At the r2SCAN+rVV10 level, a free-standing θ-Al2O3(100) slab (C2/m) with 6 cation layers (N-substituted ending, 1 replacements of 3 O by 2 N per face per 33 Å² cell, 2×1, hkl relative to a 11.8 Å × 2.9 Å × 5.6 Å cell) (remark: not checked against measurements) shows an avg. bond length of surface N (CN = 3) of 1.83 Å, an average Bader charge on surface N atoms bonded to 3 cations of -2.33 e, an avg. bond length of surface O (CN = 3) of 1.84 Å and an average Bader charge on surface O atoms bonded to 3 cations of -1.68 e.